First-principles data

ordered Ta0.5Nb0.5WS4 (#187), neutral tungsten vacancy (V_{W}), 48-atom cell | optB86b-vdW | density of states within about 0.4 eV of the Fermi energy: 0.505 states/eV per atom
ZnAu4LaMg2(10-10) (#166), 3.9 Å film | DFT-PBEsol | electron work function: 3.17 eV
Ag2TeSe4 (#55), substitutional tantalum impurity at the tellurium site (Ta_{Te}), 1 in 4 | DFT-r2SCAN | energy of substitution: -2.75 eV
BaMgBiH (P3m1), (11-20) surface, 4.8 Å film | MS-PBEl | VBM depth below vacuum: 3.60 eV
BiSb3Se4Te2 (#1), substitutional tin impurity at the antimony site (Sn_{Sb}) (site 2 of 3), 1 in 9 | DFT (LDA) (remark: doubtful: it includes the strain energy of another functional's geometry) | energy of substitution: -0.21 eV
Pd12V (#204) | PET-OMAD-S (machine-learned potential) | K0: 176 GPa
Ga2Ni4Y2Sr (#12) | DFT-r2SCAN | density of states within about 0.4 eV of the Fermi energy: 0.623 states/eV per atom
Ni3PtCr(010) (#12), 7.2 Å film | DFT-r2SCAN | ⟨dNN⟩: 2.352 angstrom | extent of the slab's atomic coordinates along the surface normal: 5.404 angstrom | shortest interatomic distance: 1.782 angstrom
Sc8As3Se4 (C2/m), Sn substituting for As (site 2 of 2), 1 in 6 | DFT-HSE06 | density of states within about 0.4 eV of the Fermi energy: 0.364 states/eV per atom
InAgMg2Se4 (#121), substitutional gallium impurity at the indium site (Ga_{In}), 1 in 5 | r²SCAN+D3(BJ) (remark: doubtful: it includes the strain energy of another functional's geometry) | energy of substitution: -0.02 eV
GaSc5Te4 (#87), neutral scandium vacancy (V_{Sc}) (next to 1 Ga and 5 Te), 30-atom cell, from the pure elements | DFT-HSE06 (remark: doubtful: it includes the strain energy of another functional's geometry) | ΔEf: 1.10 eV
SnWS2Se2, substitutional tellurium impurity at the selenium site (Te_{Se}) (2-fold site) in a sheet, 8.33% Te | DFT-PBEsol | density of states within about 0.4 eV of the Fermi energy: 0.340 states/eV per atom
CrNb5 (#65), neutral hydrogen interstitial (H_{i}), 24-atom cell, Cr-rich | DFT-PBEsol | ΔEf: -0.47 eV
Sc4Pt2AgCu (R-3m), neutral Sc vacancy (next to 3 Ag, 1 Cu, 4 Pt and 6 Sc), 32-atom cell | DFT-r2SCAN | average nearest-neighbor outward relaxation at the defect site: -0.140 angstrom | greatest distance moved by any host atom: 0.965 angstrom
PbHfSr2O6(010) (#14), 11.8 Å film | vdW-DF-C09 (remark: doubtful: it includes the strain energy of another functional's geometry) | surface formation energy: 1.43 J m⁻²
Fe2NbTe3 (#11) | rVV10 | K0: 36 GPa
Mg6S4TeSe (#1) | DFT-PBEsol | ΔEf: -1.26 eV per atom
RhSrKH6 (#216) | HISS | calculated band gap Eg: 4.90 eV
RuAlCo8Ni6 (#139) | DFT (LDA) | magnetic moment per atom: 0.88 Bohr magnetons per atom
Ag3Au (#12), neutral silver vacancy (V_{Ag}) (next to 8 Ag and 4 Au), 36-atom cell | r²SCAN+SOC | density of states within about 0.4 eV of the Fermi energy: 0.262 states/eV per atom
Ag5SrSe4 (#71) | PET-OMat-S (machine-learned potential) | GH: 12.69 GPa | Young's modulus E in the Hill approximation: 35.11 GPa | VRH Poisson's ratio: 0.384 | polycrystalline longitudinal elastic wave velocity vl: 3.255 km/s | transverse sound velocity vt of the polycrystalline aggregate: 1.415 km/s | elastic-constant Debye temperature TD: 163.3 K
ZnSr2GeN(010) (#11), 3.8 Å film | r²SCAN+D3(BJ)-ATM | CBM depth below vacuum: 1.69 eV
Na4GeO4 (#2), substitutional hydrogen impurity at the oxygen site (H_{O}) (site 2 of 4), 1 in 16 | MACE-MPA-0 (machine-learned potential) | energy of substitution: 4.14 eV
ordered LaCuAl2.5Ga0.5 (#38) | DFT-PBEsol | density of states within about 0.4 eV of the Fermi energy: 0.297 states/eV per atom | GH: 58.62 GPa | Young's modulus E in the Hill approximation: 144.1 GPa | maximum zone-centre vibrational frequency of the computational cell: 340.2 cm^-1 | enthalpy of mixing ΔH_mix from the I4mm end members LaCuGa3 and LaCuAl3: -20.99 meV per atom | VRH Poisson's ratio: 0.230